{"compound": "V2CN", "space_group": "P4/mmm", "method": "r2SCAN", "largest atom-resolved magnetic moment [μB]": 1.02, "volume magnetization μ_0M [T]": 0.00, "Fermi-level spin polarization magnitude [%]": 0.0}
{"compound": "AgBiMn2O6", "space_group": "Imma", "method": "PBE", "largest atom-resolved magnetic moment [μB]": 2.18, "volume magnetization μ_0M [T]": 0.00, "Fermi-level spin polarization magnitude [%]": 0.0, "energy by which FM order is favored over the best competing order [meV per magnetic atom]": -18}
{"compound": "CeLaTeF4", "space_group": "R3m", "method": "r2SCAN+U", "remark": "the magnetic order is undecided", "largest atom-resolved magnetic moment [μB]": 0.95, "volume magnetization μ_0M [T]": 0.09, "energy by which FM order is favored over the best competing order [meV per magnetic atom]": 0.0}
{"compound": "VMn2SbO6", "space_group": "P1", "method": "r2SCAN+U", "largest atom-resolved magnetic moment [μB]": 4.17, "volume magnetization μ_0M [T]": 0.20}
{"compound": "GdNa3F6", "space_group": "P2_1/m", "method": "r2SCAN+rVV10", "remark": "the magnetic order is undecided", "largest atom-resolved magnetic moment [μB]": 6.85, "volume magnetization μ_0M [T]": 0.00, "energy by which FM order is favored over the best competing order [meV per magnetic atom]": 0.0}
{"compound": "VCdF4", "space_group": "P2_1/c", "method": "r2SCAN+U", "remark": "the magnetic order is undecided", "largest atom-resolved magnetic moment [μB]": 2.27, "volume magnetization μ_0M [T]": 0.46, "energy by which FM order is favored over the best competing order [meV per magnetic atom]": 0.0}
{"compound": "MgCoMnF6", "space_group": "Cmmm", "method": "r2SCAN+U", "largest atom-resolved magnetic moment [μB]": 4.25, "volume magnetization μ_0M [T]": 0.54, "energy by which FM order is favored over the best competing order [meV per magnetic atom]": -11}
{"compound": "V3O4", "space_group": "P-1", "method": "r2SCAN+U", "largest atom-resolved magnetic moment [μB]": 1.92, "volume magnetization μ_0M [T]": 0.00, "Fermi-level spin polarization magnitude [%]": 0.0, "energy by which FM order is favored over the best competing order [meV per magnetic atom]": -92}
{"compound": "TcF4", "space_group": "I-42m", "method": "r2SCAN", "largest atom-resolved magnetic moment [μB]": 1.52, "volume magnetization μ_0M [T]": 0.00, "energy by which FM order is favored over the best competing order [meV per magnetic atom]": -46}
{"compound": "NpO5C", "space_group": "Imm2", "method": "r2SCAN+rVV10", "largest atom-resolved magnetic moment [μB]": 0.77, "volume magnetization μ_0M [T]": 0.00, "energy by which FM order is favored over the best competing order [meV per magnetic atom]": -2}
{"compound": "CuMnGe", "space_group": "P6_3mc", "method": "r2SCAN", "largest atom-resolved magnetic moment [μB]": 3.95, "volume magnetization μ_0M [T]": 1.04, "Fermi-level spin polarization magnitude [%]": 26, "energy by which FM order is favored over the best competing order [meV per magnetic atom]": 51}
{"compound": "NaCuMn2O6", "space_group": "P63/mcm", "method": "r2SCAN", "largest atom-resolved magnetic moment [μB]": 2.54, "volume magnetization μ_0M [T]": 0.00, "energy by which FM order is favored over the best competing order [meV per magnetic atom]": -81}
{"compound": "Eu2O3", "space_group": "C2/m", "method": "r2SCAN", "largest atom-resolved magnetic moment [μB]": 5.97, "volume magnetization μ_0M [T]": 1.91, "energy by which FM order is favored over the best competing order [meV per magnetic atom]": 5}
{"compound": "ZnAuNi6N2", "space_group": "Fm-3m", "method": "r2SCAN", "largest atom-resolved magnetic moment [μB]": 0.07, "volume magnetization μ_0M [T]": 0.05, "Fermi-level spin polarization magnitude [%]": 31, "energy by which FM order is favored over the best competing order [meV per magnetic atom]": 1}
{"compound": "MnBa3O4", "space_group": "Fm-3m", "method": "r2SCAN", "largest atom-resolved magnetic moment [μB]": 4.88, "volume magnetization μ_0M [T]": 0.08, "energy by which FM order is favored over the best competing order [meV per magnetic atom]": -15}
{"compound": "KNiF6", "space_group": "R-3m", "method": "r2SCAN+U", "largest atom-resolved magnetic moment [μB]": 0.15, "volume magnetization μ_0M [T]": 0.11, "Fermi-level spin polarization magnitude [%]": 100, "energy by which FM order is favored over the best competing order [meV per magnetic atom]": 23}
{"compound": "FeO3H3", "space_group": "Pc", "method": "r2SCAN+U+rVV10", "largest atom-resolved magnetic moment [μB]": 4.05, "volume magnetization μ_0M [T]": 0.00, "energy by which FM order is favored over the best competing order [meV per magnetic atom]": -52}
{"compound": "InPdEu", "space_group": "Pnma", "method": "PBE", "largest atom-resolved magnetic moment [μB]": 6.72, "volume magnetization μ_0M [T]": 0.00, "Fermi-level spin polarization magnitude [%]": 0.0, "energy by which FM order is favored over the best competing order [meV per magnetic atom]": -1}
{"compound": "Fe2SrAsP", "space_group": "I4mm", "method": "r2SCAN", "largest atom-resolved magnetic moment [μB]": 2.67, "volume magnetization μ_0M [T]": 0.00, "Fermi-level spin polarization magnitude [%]": 0.0, "energy by which FM order is favored over the best competing order [meV per magnetic atom]": -247}
{"compound": "BeGdSi", "space_group": "P6_3/mmc", "method": "r2SCAN", "largest atom-resolved magnetic moment [μB]": 7.21, "volume magnetization μ_0M [T]": 1.64, "Fermi-level spin polarization magnitude [%]": 39, "energy by which FM order is favored over the best competing order [meV per magnetic atom]": 27}
{"compound": "ReCa3C3", "space_group": "P6_3/m", "method": "r2SCAN", "largest atom-resolved magnetic moment [μB]": 0.20, "volume magnetization μ_0M [T]": 0.09, "Fermi-level spin polarization magnitude [%]": 82, "energy by which FM order is favored over the best competing order [meV per magnetic atom]": 12}
{"compound": "InCo2NaS4", "space_group": "P-3m1", "method": "r2SCAN+rVV10", "largest atom-resolved magnetic moment [μB]": 2.26, "volume magnetization μ_0M [T]": 0.00, "energy by which FM order is favored over the best competing order [meV per magnetic atom]": -123}
{"compound": "MoNaO2", "space_group": "R-3m", "method": "r2SCAN", "largest atom-resolved magnetic moment [μB]": 0.75, "volume magnetization μ_0M [T]": 0.00, "Fermi-level spin polarization magnitude [%]": 0.0, "energy by which FM order is favored over the best competing order [meV per magnetic atom]": -29}
{"compound": "Cs2CuF4", "space_group": "Cmce", "method": "r2SCAN+rVV10", "largest atom-resolved magnetic moment [μB]": 0.76, "volume magnetization μ_0M [T]": 0.09, "energy by which FM order is favored over the best competing order [meV per magnetic atom]": 0.0}